Calculated properties

crystal & symmetry & system & theory & remark & bulk modulus [GPa] \\
\hline
Hf4Ru3Zn & P4/mmm & on the lattice of Hf4Fe3Zn & SevenNet-l3i5 (machine-learned potential) & - & 219 \\
BrIKRb & P4/mmm, No. 123 & - & DFT (LDA) & - & 17 \\
TeTi$_{7}$ & Fm$\bar{3}$m, No. 225 & - & DFT (r2SCAN) & - & 117 \\
Ag$_{2}$S$_{2}$SnTe$_{2}$Zn & Ama2, No. 40 & - & MACE-MPA-0 (machine-learned potential) & - & 36 \\
DyAgCu3Au & R3m & - & MACE-MPA-0 (machine-learned potential) & - & 102 \\
Ru2RhAl & P4/mmm & - & DFT (r2SCAN) & - & 256 \\
AuCuP$_{2}$Sr$_{2}$ & P$\bar{6}$m2, No. 187 & - & PET-OMat-S (machine-learned potential) & - & 63 \\
Ba4Sn2SO7 & C2/m & - & PET-MAD-S 1.6 (machine-learned potential) & - & 88 \\
IrRbS$_{2}$ & P6$_{3}$/mmc, No. 194 & - & DFT (r2SCAN) & - & 77 \\
Ti2Ge & I4/mcm & - & PET-OMat-S (machine-learned potential) & - & 129 \\
GaIrRhZn & F$\bar{4}$3m, No. 216 & - & DFT-PBEsol & - & 230 \\
Ag$_{4}$Cd$_{2}$GeSe$_{4}$SiTe$_{4}$ & C2, No. 5 & - & MACE-MPA-0 (machine-learned potential) & - & 35 \\
Ir$_{3}$V & I4/mmm, No. 139 & - & DFT (r2SCAN) & - & 343 \\
Ta2HfSiC4 & P3m1 & on the lattice of Ta2TiSiC4 & DFT (r2SCAN) & - & 236 \\
Ga$_{3}$InP$_{3}$Sb & P3m1, No. 156 & - & PET-OMAD-S (machine-learned potential) & - & 65 \\
potassium tetrafluoromanganate(II) & I4/mmm, No. 139 & - & DFT-PBEsol & - & 48 \\
AgAl$_{3}$Fe$_{2}$ & P4/mmm, No. 123 & - & MACE-MPA-0 (machine-learned potential) & - & 133 \\
S$_{2}$TlYb & P6$_{3}$/mmc, No. 194 & - & hybrid DFT (HSE06) & - & 50 \\
Au$_{7}$PtZr & Imm2, No. 44 & - & SevenNet-0 (machine-learned potential) & - & 135 \\
AgPd$_{2}$Sr$_{2}$ & C2/c, No. 15 & - & MACE-MPA-0 (machine-learned potential) & - & 46 \\
Bi$_{2}$O$_{6}$Pb & P$\bar{3}$1m, No. 162 & - & DFT-PBEsol & - & 84 \\
Ba$_{6}$O$_{8}$Sn & Fm$\bar{3}$m, No. 225 & - & WC & - & 80 \\
CdMg$_{2}$Se$_{4}$Sn & C2/m, No. 12 & - & DFT-PBEsol & - & 64 \\
F$_{2}$INaSn & P2$_{1}$/m, No. 11 & - & PET-MAD-S 1.6 (machine-learned potential) & - & 27 \\
C$_{2}$CrLa & Amm2, No. 38 & - & PET-OMat-S (machine-learned potential) & - & 105 \\
PtPdSb4 & P4/mmm & - & PET-OMat-S (machine-learned potential) & - & 101 \\
CuFe$_{3}$Pt$_{12}$ & P4/mmm, No. 123 & - & DFT (r2SCAN) & not the ground state & 247 \\
AgCu$_{2}$Rh & Pmm2, No. 25 & - & DFT-PBEsol & - & 177 \\
Ba$_{3}$Ge$_{2}$Si$_{2}$ & Immm, No. 71 & - & PET-OMat-S (machine-learned potential) & - & 32 \\
Pt2Pd3Si4 & P3m1 & - & PET-OMat-S (machine-learned potential) & - & 124 \\
O$_{2}$Se$_{2}$Sr$_{2}$Zr & I4/mmm, No. 139 & - & DFT (LDA) & - & 88 \\
Hf$_{2}$NPd & Cmcm, No. 63 & - & MACE-MPA-0 (machine-learned potential) & - & 173 \\